Simulation summary

elementary step CHNH* + * → CNH* + H* on Ru(10-11) by r2SCAN+rVV10//rev-vdW-DF2 (remark: the same calculation in rev-vdW-DF2 missed its lab check) → E_TS − E_IS, with the adsorbed reactant as initial state 0.67 eV
reaction Al(acac)(CH3)* → Al(acac)* + CH3* on Mo(111), acac: acetylacetonate by rev-vdW-DF2 (remark: this method missed its lab check) → E_TS − E_IS, with the adsorbed reactant as initial state 0.63 eV